* regular Si-N bond near the interface of nitrided SiO2 on Si(001), 1.5 Å into the amorphous SiO2 from interface 1, total charge 0, reaction: Si-N + H2 → Si-H + H-N: HISS (remark: one path at one site in one model; may include a change elsewhere in the stack; the reactants have a lower arrangement; not checked against measurements) forward barrier 2.15 eV, reaction energy (final less initial state) 0.00 eV
* F⁺ ejection from gaseous CF3OCF=CF2 under electron impact (products: CF2OCFCF2 + F⁺ + 2 e⁻), parent molecule: perfluoro(methyl vinyl ether): B2GP-PLYP-D3(BJ)//ωB97X-D3(BJ) (remark: this method's mean absolute error is over its lab check's limit) thermochemical threshold energy at 0 K 22.69 eV
* the aqueous oxidation of the Si-Si bond of SiH(GeH3)2-SiH3 (a cluster model of SiGe) by H2O2, 3 further explicit waters, etchant at 1 mol/L, one-step oxidation: r²SCAN-D4/SMD//B3LYP-D4 (remark: this method missed its lab check) Gibbs energy of the reactant complex relative to the separated reactants (25 °C) 29.7 kJ/mol, Gibbs energy of the transition state relative to the separated reactants (2 Si-O bonds form, Si-Si breaks, O-O breaks and 4 H transfers, 25 °C) 88.8 kJ/mol, Gibbs energy of the product complex relative to the separated reactants (25 °C) -443.9 kJ/mol
* amorphous indium-zinc oxide (1:2 In:Zn), O atom (bonded to 1 In and 3 Zn; 3.15 Å from the defect) at interstitial H (charge -1; as H on metal; nearest metals Zn at 1.6 Å, In at 1.9 Å, Zn at 2.7 Å, Zn at 2.8 Å and Zn at 2.8 Å): HSE06 on r²SCAN geometries (remark: such values missed their lab check; a learned potential made the glass; the structure isn't a minimum in HSE06; usually not the lowest form at this charge) quadrupole coupling C_Q of ¹⁷O 3.40 MHz
* dried amorphous SiO2 substrate with exposed, strained silicon sites and 1.4 × 10¹⁴ free OH groups per cm², Al atom (bonded to O and 2 C, and to O of the surface) of intact adsorbed AlMe2(OiPr), θ = 0.69 nm⁻²: r²SCAN ΔSCF on r²SCAN+rVV10 geometries (remark: not checked against measurements; one small patch, and a learned potential made the glass; the surface is metastable, as it has a lower form; at best metastable, as a reacted form is lower) core-level Al 2p3/2 binding-energy shift (relative to Al bonded to O and 2 C in gaseous AlMe2(OiPr)) 0.38 eV, initial-state part of the Al 2p3/2 shift (relative to Al bonded to O and 2 C in gaseous AlMe2(OiPr)) 1.13 eV, final-state (screening) part of the Al 2p3/2 shift (relative to Al bonded to O and 2 C in gaseous AlMe2(OiPr)) -0.75 eV
* wurtzite GaN containing 8.33 at.% indium relative to total cations, (0001) film, equibiaxial strain -1%, one SQS realization, cell contents Ga44In4N48: r²SCAN+rVV10 volume per cation site 22.89 Å³, c/a ratio 1.652, mean internal parameter u 0.3743, mean in-plane stress (positive if tensile) -4.5 GPa
* gas-phase reaction In(NMe2) → InH + MeN=CH2: ωB97M(2)//PBE0-D3(BJ) (remark: not checked against measurements) reaction enthalpy at 298 K 148.0 kJ/mol
* amorphous Ta2O5 surface bearing 4.7 OH groups per nm², (dimethylamino)trimethylsilane adsorbed, A = 1.27 nm² per cell: r²SCAN+rVV10 (remark: one patch of a glass that a learned potential made; the slab has a lower form) change in the cell's dipole moment on adsorption (positive if its positive end points outward) 0.18 e Å, zero-point correction to the adsorption energy 0.12 eV, harmonic entropy of adsorption (250 °C, 1 bar) -228 J/(mol K)
* SnO2 (P42/mnm) doped on the Sn site at an atomic ratio Pb/(Pb+Sn) of 6.25% (1.7×10²¹ cm⁻³), neutral dopants in a periodic supercell, undoped r2SCAN lattice parameters, without SOC: LAK on r²SCAN geometries (remark: not checked against measurements) band velocity relative to the undoped band's (corrected for the array's band folding, conduction band, at the level that one electron per dopant would reach) 0.93, spectral weight kept by the unfolded band (conduction band, at the level that one electron per dopant would reach) 67 %, share of the band on Pb (conduction band, at the level that one electron per dopant would reach) 24 %, share of the band on the replaced atom before doping (conduction band, at the level that one electron per dopant would reach) 3.4 %
* Mo(NMe2)4 adsorbed on W(110), with half a layer of O in threefold hollows (2×1), molecularly adsorbed at 0.88 per nm²: r²SCAN+rVV10 shortest bond from adsorbate N to surface W 2.29 Å, shortest bond from adsorbate Mo to surface O 2.13 Å, largest change in Mo-N bond length on adsorption 0.270 Å, largest change in C-N bond length on adsorption 0.021 Å, largest change in C-H bond length on adsorption -0.017 Å
* wurtzite AlN containing 16.7 at.% indium relative to total cations, (0001) epitaxial film, biaxial strain of 0%, alloy modelled by one Al40In8N48 SQS, spatially uniform P reversal passing through hexagonal BN-like layers: GGA-PBEsol (remark: not checked against measurements) switching barrier 474.0 meV per formula unit, energy of the reversed state relative to the start, with the dopants left in place 0.2 meV per formula unit, spontaneous polarization (half the charge switched along c) 129.9 μC/cm²
* amorphous indium-gallium oxide (1:1 In:Ga), In atom (bonded to 6 O at 2.13 to 2.45 Å), quenched sample no. 1, free of defects: HSE06 on r²SCAN geometries (remark: such values missed their lab check, which had only other elements; a learned potential made the glass) quadrupole coupling C_Q of ¹¹⁵In 132 MHz